At the ωB97M-V with measured sublimation enthalpies and rev-vdW-DF2's formation energy of the solid level, the reaction Ta(N(CH3)2)5(g) + 2 SiHCl3(g) → TaSi2(s) + 5 HCN(g) + 1/2 H2(g) + 5 CH4(g) + 6 HCl(g) (remark: this method missed its lab check) shows a ΔH_rxn(298 K) of 8.49 eV. At the ωB97M(2) with measured sublimation enthalpies and rev-vdW-DF2's formation energy of the solid level, the reaction W(C6H6)2(g) + 2 SiH3CH3(g) → WSi2(s) + 7 C2H2(g) + 5 H2(g) (remark: the same calculation in ωB97M-V missed its lab check) shows a ΔH_rxn(298 K) of 13.52 eV. At the ωB97M-V with measured sublimation enthalpies level, the reaction Rh(EtCp)(cod)(g) + 15 NH3(g) → Rh(s) + 15 HCN(g) + 51/2 H2(g) (cod: 1,5-cyclooctadiene) (remark: this method missed its lab check) shows a ΔH_rxn(298 K) of 27.80 eV. At the ωB97M(2) with measured sublimation enthalpies level, the reaction MoO2(acac)2(g) + 2 N2H4(g) → Mo(s) + 4 HCN(g) + 6 CO(g) + 9 H2(g) (acac: acetylacetonate) (remark: the same calculation in ωB97M-V missed its lab check) shows a ΔH_rxn(298 K) of 9.91 eV. At the ωB97M(2) with measured sublimation enthalpies level, the reaction Ir(acac)3(g) + 9/2 Zn(C2H5)2(g) → Ir(s) + 9/2 Zn(g) + 27/2 C2H4(g) + 6 CO(g) + 6 H2(g) (acac: acetylacetonate) (remark: the same calculation in ωB97M-V missed its lab check) shows a ΔH_rxn(298 K) of 16.97 eV. At the CCSD(T) with measured sublimation enthalpies and rev-vdW-DF2's formation energy of the solid level, the reaction Ru(EtCp)2(g) + 3/2 SiH3Cl(g) → RuSi(s) + 2 cyclo[C(CHCH3)CHCHCHCH](g) + 1/2 SiHCl3(g) + 3 H2(g) shows a ΔH_rxn(298 K) of 1.22 eV. At the ωB97M-V with measured sublimation enthalpies and rev-vdW-DF2's formation energy of the solid level, the reaction NbI5(g) + 17/3 SiH4(g) → NbSi2(s) + 2/3 SiHI3(g) + 3 SiH3I(g) + 13/2 H2(g) (remark: this method missed its lab check) shows a ΔH_rxn(298 K) of -3.54 eV. According to ωB97M-V with measured sublimation enthalpies and rev-vdW-DF2's formation energy of the solid, the reaction 6 Al(CH3CH(CH2)CH3)3(g) + Ru(tmm)(CO)3(g) → RuAl6(s) + 7 CH3CH(CH3)CH3(g) + 12 CH3C(CH2)CH3(g) + 3 CO(g) + H2(g) (tmm: trimethylenemethane) (remark: this method missed its lab check) has a ΔH_rxn(298 K) of 1.30 eV. According to ωB97M-V with measured sublimation enthalpies and rev-vdW-DF2's formation energy of the solid, the reaction Ti(CH3CH(CH3)O)4(g) + 3/2 [AlH(CH3)2]2(g) → Al3Ti(s) + 4 CH3C(CH3)O(g) + 3/4 C2H4(g) + 2 H2(g) + 9/2 CH4(g) (remark: this method missed its lab check) has a ΔH_rxn(298 K) of 3.70 eV. At the CCSD(T) with measured sublimation enthalpies and rev-vdW-DF2's formation energy of the solid level, the reaction 1/2 [RhCl(CO)2]2(g) + 2 SiH2I2(g) → RhSi(s) + SiI4(g) + 2 CO(g) + 3/2 H2(g) + HCl(g) shows a ΔH_rxn(298 K) of -0.99 eV. At the CCSD(T) with measured sublimation enthalpies and rev-vdW-DF2's formation energy of the solid level, the reaction MoO2Cl2(g) + 5 SiH3CH3(g) → MoSi2(s) + SiCl2(g) + 2 SiO(g) + 15/2 H2(g) + 5 CH3(g) shows a ΔH_rxn(298 K) of 10.23 eV. At the ωB97M(2) with measured sublimation enthalpies and rev-vdW-DF2's formation energy of the solid level, the reaction Ni(iPr-dad)2(g) + SiH3CH3(g) → NiSi(s) + 11/3 CH3CCH(g) + 2 CH3CN(g) + 2 HCN(g) + 23/3 H2(g) (iPr-dad: 1,4-diisopropyl-1,4-diazabutadiene) (remark: the same calculation in ωB97M-V missed its lab check) shows a ΔH_rxn(298 K) of 11.11 eV. According to ωB97M(2) with measured sublimation enthalpies, the reaction Ru(C2H5)Cp(CO)2(g) + 7 O2(g) → Ru(s) + 7 CO2(g) + 2 CO(g) + 5 H2(g) (remark: the same calculation in ωB97M-V missed its lab check) has a ΔH_rxn(298 K) of -27.67 eV. According to ωB97M(2) with measured sublimation enthalpies and rev-vdW-DF2's formation energy of the solid, the reaction 7/2 [AlH(CH3)2]2(g) + TiF4(g) → TiAl2(s) + 4 Al(CH3)2F(g) + AlH2(CH3)(g) + 5 CH4(g) (remark: the same calculation in ωB97M-V missed its lab check) has a ΔH_rxn(298 K) of -1.81 eV. According to ωB97M(2) with measured sublimation enthalpies and rev-vdW-DF2's formation energy of the solid, the reaction 5 Al(C2H5)3(g) + TiI4(g) → TiAl(s) + 4 Al(C2H5)2I(g) + 7 C2H2(g) + 21/2 H2(g) (remark: the same calculation in ωB97M-V missed its lab check) has a ΔH_rxn(298 K) of 17.71 eV. According to ωB97M-V with measured sublimation enthalpies and rev-vdW-DF2's formation energy of the solid, the reaction ScCp2Cl(g) + 2 [AlI3]2(g) + 7 H2(g) → Al3Sc(s) + AlCl(g) + 2 CpH(g) + 12 HI(g) (remark: this method missed its lab check) has a ΔH_rxn(298 K) of 16.12 eV. At the ωB97M-V with measured sublimation enthalpies and rev-vdW-DF2's formation energy of the solid level, the reaction 3 Ir(CH2CHCH2)3(g) + 10 SiH2I2(g) → Ir3Si5(s) + 5 SiI4(g) + 9 CH3CHCH2(g) + 11/2 H2(g) (remark: this method missed its lab check) shows a ΔH_rxn(298 K) of -11.51 eV. According to CCSD(T) with measured sublimation enthalpies and rev-vdW-DF2's formation energy of the solid, the reaction 8 Al(CH3CH(CH2)CH3)3(g) + TaCl5(g) → Al3Ta(s) + 5 Al(CH3CH(CH2)CH3)2Cl(g) + 14 CH3C(CH2)CH3(g) + 7 H2(g) has a ΔH_rxn(298 K) of 4.94 eV. According to ωB97M(2) with measured sublimation enthalpies and rev-vdW-DF2's formation energy of the solid, the reaction 2 PtCl2(CO)2(g) + 4 Si2Cl6(g) → Pt2Si(s) + 7 SiCl4(g) + 4 CO(g) (remark: the same calculation in ωB97M-V missed its lab check) has a ΔH_rxn(298 K) of -5.11 eV. At the ωB97M(2) with measured sublimation enthalpies and rev-vdW-DF2's formation energy of the solid level, the reaction [Al(N(CH3)2)3]2(g) + Cu(P(CH3)3)Cp(g) → CuAl(s) + AlCp(g) + P(CH3)3(g) + 6 CH3NCH2(g) + 3 H2(g) (remark: the same calculation in ωB97M-V missed its lab check) shows a ΔH_rxn(298 K) of 10.90 eV. According to CCSD(T) with measured sublimation enthalpies and rev-vdW-DF2's formation energy of the solid, the reaction Ni(CO)4(g) + Al(CH3)3(g) → NiAl(s) + 3/2 C2H6(g) + 4 CO(g) has a ΔH_rxn(298 K) of -0.20 eV. At the ωB97M(2) with measured sublimation enthalpies and rev-vdW-DF2's formation energy of the solid level, the reaction 5 Ni(tmeda)Cl2(g) + 3 AlI3(g) → Ni5Al3(s) + 4 tmeda(g) + 2 C2H2(g) + 2 HCN(g) + 9/2 I2(g) + 10 HCl(g) (tmeda: tetramethylethylenediamine) (remark: the same calculation in ωB97M-V missed its lab check) shows a ΔH_rxn(298 K) of 20.20 eV. According to CCSD(T) with measured sublimation enthalpies and rev-vdW-DF2's formation energy of the solid, the reaction Rh(CH2CHCH2)3(g) + Al(CH3)3(g) → RhAl(s) + 2 CH3CHCH2(g) + 3 C2H4(g) has a ΔH_rxn(298 K) of -2.08 eV. According to ωB97M(2) with measured sublimation enthalpies and rev-vdW-DF2's formation energy of the solid, the reaction 2 Ni(CH2CHCH2)2(g) + 4 SiHCl3(g) → Ni2Si(s) + 3 SiCl4(g) + 4 CH3CHCH2(g) (remark: the same calculation in ωB97M-V missed its lab check) has a ΔH_rxn(298 K) of -2.67 eV.